{"compound": "CaNi4Sb2", "space_group": "I4/mcm", "method": "PBEsol+DMFT", "theoretical VBM–CBM gap [eV]": 0.0}
{"compound": "AlAs₃In₂", "space_group": "Cmc2₁", "system": "(110) surface plane, 12.4 Å thin film", "method": "optB88-vdW", "remark": "doubtful: it includes the strain energy of another functional's geometry", "surface energy per unit area [J m⁻²]": 0.6}
{"compound": "BiNSr₃", "space_group": "P6₃/mmc", "system": "S_{N} center, 1 in every 6 substituted", "method": "r2SCAN+D3(BJ)", "remark": "doubtful", "substitutional energy [eV]": -1.3}
{"compound": "CoF₂O₆S₂", "space_group": "P-3", "system": "neutral V_{F} center, 33-site supercell, all Δμ = 0 relative to the elemental phases", "method": "rVV10", "E_f [eV]": 3.2}
{"compound": "Li2O", "space_group": "Pnma", "system": "(010) surface, 4.6 Å film", "method": "r2SCAN+rVV10", "remark": "doubtful: it includes the strain energy of another functional's geometry", "surface energy per unit area [J m⁻²]": 1.1}
{"compound": "N₃Ti₂Zr₂", "space_group": "C2/m", "system": "(001) surface plane, 10.2 Å thin film", "method": "r²SCAN", "mean nearest-neighbour distance [angstrom]": 2.083, "slab thickness d between the centres of the outermost atoms [angstrom]": 8.477, "minimum interatomic distance [angstrom]": 1.947}
{"compound": "CaLaPt4Sn2", "space_group": "P-6m2", "system": "Cd substituting for Sn, 1 in 8", "method": "optB88-vdW", "remark": "doubtful: it includes the strain energy of another functional's geometry", "substitutional energy [eV]": 0.2}
{"compound": "AlB2P3", "space_group": "P3m1", "method": "r2SCAN0", "theoretical widest gap in the density of states around EF [eV]": 1.675, "theoretical energy gap between occupied and unoccupied states [eV]": 1.675}
{"compound": "AlMn", "space_group": "Pm-3m", "method": "LDA", "N(E) within ~0.4 eV of EF [states/eV per atom]": 0.987, "spin polarization P close to the Fermi level [%]": -76.17, "largest single-site spin moment (m_max) [Bohr magnetons]": 1.692, "observed": "AlMn (τ, P4/mmm): ordered moment 1.94 μB (for Mn)"}
{"compound": "PrFe4As12", "space_group": "Im-3", "system": "neutral Fe interstitial, 34-atom cell", "method": "PBEsol", "remark": "doubtful", "maximum host-atom displacement [angstrom]": 0.248}
{"compound": "HfSiO4", "space_group": "I41/amd", "method": "revTPSS", "remark": "doubtful", "conduction-band effective mass [m₀]": 3.20}
{"compound": "CoSi", "space_group": "P2₁/c", "system": "(100) surface plane, 7.6 Å thin film", "method": "HSE06", "theoretical VBM–CBM gap [eV]": 0.0}
{"compound": "AlO₆Sr₂Zr", "space_group": "Fm-3m", "method": "PBEsol", "N(E) within ~0.4 eV of EF [states/eV per atom]": 0.483}
{"compound": "As₂Ga₃Sb", "space_group": "P31m", "method": "PET-MAD-S 1.6 (machine-learned potential)", "mean atomic volume [Å^3/atom]": 25}
{"compound": "AsScTeY", "space_group": "R3m", "method": "SevenNet-0 (machine-learned potential)", "G_VRH [GPa]": 28.13, "VRH Young's modulus [GPa]": 73.46, "elastic stiffness c11 [GPa]": 99.03, "elastic stiffness c12 [GPa]": 43.92, "elastic stiffness c13 [GPa]": 44.40, "elastic stiffness c33 [GPa]": 103.8}
{"compound": "Al₄MoTi", "space_group": "I-4m2", "system": "neutral V_{Al} center (next to 8 Al and 4 Ti), 48-site supercell, all Δμ = 0 relative to the elemental phases", "method": "PBEsol", "remark": "doubtful: it relaxed to a cell whose proportions differ from the given one's by over 8%", "E_f [eV]": 1.7}
{"compound": "SrY2O4", "space_group": "I41/amd", "system": "K substituting for Sr, 1 in 4", "method": "SCAN", "total magnetic moment per cell [Bohr magnetons]": 1, "largest single-site spin moment (m_max) [Bohr magnetons]": 0.168}
{"compound": "Fe2MnGeN", "space_group": "I4/mcm", "method": "PBEsol", "a-axis length [angstrom]": 5.156, "lattice parameter c [angstrom]": 7.593, "calculated density [g/cm3]": 8.335, "mean nearest-neighbour distance [angstrom]": 1.974, "mean bond length at the Fe site for 2-fold coordination [angstrom]": 1.869}
{"compound": "Co4Si5", "space_group": "P21/m", "system": "Au substituting for Co (site 1 of 4), 1 in 16", "method": "r²SCAN", "substitutional energy [eV]": 1.5}
{"compound": "AlTa", "space_group": "P6₃/mmc", "system": "(10-10) surface plane, 12.6 Å thin film", "method": "r²SCAN", "workfunction [eV]": 4.4}
{"compound": "KAgC2", "space_group": "P4/mmm", "system": "(110) surface, 14.9 Å film", "method": "HSE06", "ionization potential [eV]": 5.9}
{"compound": "Al₂Ni₂PtRu", "space_group": "P4mm", "system": "(110) surface plane, 9.9 Å thin film", "method": "optB86b-vdW", "N(E) within ~0.2 eV of EF [states/eV per atom]": 0.882}
{"compound": "HgMgSe₂", "space_group": "I-42d", "system": "neutral V_{Mg} center, 32-site supercell, all Δμ = 0 relative to the elemental phases", "method": "MACE-MPA-0 (machine-learned potential)", "E_f [eV]": 3.4}
{"compound": "NaO₆RuSr₂", "space_group": "P2₁/c", "system": "neutral Na_{Sr} center, calculated in a cell of 40 atoms", "method": "HISS", "remark": "doubtful", "theoretical widest gap in the density of states around EF [eV]": 1.388}